- Ga2SbAs in Pna21, (100) surface: r²SCAN+rVV10 (remark: on (100), O next to Ga, H to Sb) H2O dissociation barrier relative to the adsorbed molecule at the DFT level used 0.72 eV, saddle-point energy for dissociating H2O with the trial's exchange-correlation functional -0.02 eV, final-state energy EFS for H2O dissociation onto adjacent sites, with this calculation's XC functional -0.43 eV